| Formula | Space group | System | Method | Remark | Result |
|---|---|---|---|---|---|
| Ag4Br3I | I-42m | neutral I monovacancy, 32 atoms/cell | RS-DDH | - | highest spin magnetic moment among all atomic sites 0.045 μB |
| Cu3Sn | P63/mmc | Ni replacing Cu, 1 out of 18 | AM05 | - | density of states within about 0.4 eV of the Fermi energy 0.298 states/eV per atom |
| Nb2RuTe4 | C2/m | (110) surface, 10.6 Å film | HSE06 | doubtful | computed bandgap energy 0.40 eV |
| IrSbS | Pca21 | (010) surface, 6.0 Å film | r2SCAN+rVV10 | - | ionization energy 4.91 eV |
| BaSiTe3 | P-1 | (001) surface, 7.9 Å film | HSE12 | doubtful: it includes the strain energy of another functional's geometry | E_surf 0.20 J/m2 |
| In2Se6Zn3 | R3 | Zr replacing In (site 2 of 2), 1 out of 6 | SevenNet-0 (machine-learned potential) | - | substitution energy -1.35 eV |
| BrLa5Sb3 | P63/mcm | neutral Br monovacancy, 36-atom supercell, elemental reference states | HSE06 | doubtful: it includes the strain energy of another functional's geometry | defect formation enthalpy ΔHf 3.24 eV |
| FeGeSc | I4/mmm | Si replacing Ge, 1 out of 10 | PBEsol | - | density of states within about 0.4 eV of the Fermi energy 0.617 states/eV per atom; spin polarisation of the electronic states near the Fermi level -16.35 %; total spin moment per cell 2.304 μB; highest spin magnetic moment among all atomic sites 0.388 μB |
| IMgSbSe2 | C2/m | (010) slab, film thickness 8.1 Å | HISS+SOC | - | computed bandgap energy 2.50 eV |
| InN4Sc2Y | Pmmm | Ga replacing In, 1 out of 4 | LAK | doubtful: it includes the strain energy of another functional's geometry | substitution energy -0.12 eV |
| Bi2S3Sb2Se3 | Pmc21 | - | HISS | - | computed bandgap energy 1.73 eV |
| Ag2AlCo3 | C2/m | (100) slab, film thickness 4.1 Å | PBEsol | - | magnetization M 0.81 μB/atom |
| Cu2InO4 | I41/a | neutral Cu monovacancy, 28 atoms/cell | BEEF-vdW | - | density of states within about 0.4 eV of the Fermi energy 0.260 states/eV per atom; spin polarisation of the electronic states near the Fermi level 8.92 %; total spin moment per cell 0.565 μB; highest spin magnetic moment among all atomic sites 0.169 μB |
| SeTeY2 | P4mm | - | LDA+SOC | - | density of states within about 0.2 eV of the Fermi energy 0.477 states/eV per atom; ⟨vF⟩ 5.719 10⁵ m/s |
| O4SiSr2 | Fddd | - | rigid-ion Morse (force field) | - | G_VRH 26.70 GPa; VRH Young's modulus 71.12 GPa; Poisson's ratio (Voigt–Reuss–Hill average) 0.332; isotropic aggregate VP 5.114 km/s; transverse wave speed cT in a polycrystalline solid 2.565 km/s; Debye temperature (elastic) 342.6 K |
| AlB4N3P2 | Imm2 | Ge substituting for P, 1 in 10 | MGGAC | - | computed maximum bandgap in the neighbourhood of the Fermi energy 0.762 eV; computed energy separation between the highest filled and lowest empty states 0.000 eV |
| FePd5Sb | P4/mmm | - | AM05 | - | density of states within about 0.4 eV of the Fermi energy 0.563 states/eV per atom; highest spin magnetic moment among all atomic sites 3.342 μB |
| Al2Ti | I41/amd | (001) slab, film thickness 18.1 Å | PBEsol | - | work function Φ 4.33 eV |
| ilmenite-type CuO3V | R-3 | - | PBEsol | - | conduction-band effective mass 1.56 mₑ |
| MgCd3Hf4Bi4 | Amm2 | - | r²SCAN | - | average volume per atom 24.6 Å³/atom |
| HfPdTaTi | P4mm | - | HSEsol | - | density of states within about 0.4 eV of the Fermi energy 0.696 states/eV per atom |
| HfTaS2Se2 | C2/m | sheet, 2 layers | LDA | - | density of states within about 0.2 eV of the Fermi energy 0.399 states/eV per atom |
| CY3 | Immm | Zr replacing Y (site 1 of 2), 1 out of 27 | r²SCAN | - | cell parameter a 3.611 angstrom; lattice parameter b 4.968 angstrom; length of lattice vector c 11.41 angstrom; doped-site bond distance d_avg, averaged over the 2 nearest neighbours 2.294 angstrom; relative change in volume per atom -1.068 % |
| CdHg2S5Zn2 | R3m | (11-20) slab, film thickness 8.0 Å | r²SCAN | - | E_surf 0.30 J/m2 |
| ThSi2-type YSi2 | I41/amd | (110) surface, 5.5 Å film | r²SCAN | - | mean distance to the closest neighbouring atom 2.564 angstrom; extent of the slab's atomic coordinates along the surface normal 4.247 angstrom; shortest interatomic distance d_min 2.337 angstrom |
| ScSbTe | I4/mmm | Cl substituting for Te, 1 in 10 | HSE06 | - | computed energy separation between the highest filled and lowest empty states 0.000 eV |
| AuHg2InS4 | Pmn21 | - | PBEsol | - | average volume per atom 24.5 Å³/atom |
| Ca2Pd3Sb | P63/mmc | In replacing Sb, 1 out of 6 | r²SCAN | - | density of states within about 0.4 eV of the Fermi energy 0.458 states/eV per atom |
| C3SiTiW | P3m1 | (11-20) slab, film thickness 6.3 Å | r2SCAN+SOC | - | density of states within about 0.2 eV of the Fermi energy 0.333 states/eV per atom |
| AlLa5Mg4 | P4/mmm | - | PBEsol | without LO-TO splitting | highest phonon wavenumber at q = 0 (without LO–TO splitting) 206 cm⁻¹ |
| AgRuScY | P4mm | neutral B interstitial, 32 atoms/cell | r²SCAN | - | density of states within about 0.4 eV of the Fermi energy 0.553 states/eV per atom |
| Mg3HgS4 | Cmmm | neutral Hg vacancy, 32-atom cell | r2SCAN+D3(BJ) | doubtful: the moment doesn't fit the electron count, so bands are partly filled on this k-mesh | computed maximum bandgap in the neighbourhood of the Fermi energy 1.440 eV; computed energy separation between the highest filled and lowest empty states 0.000 eV |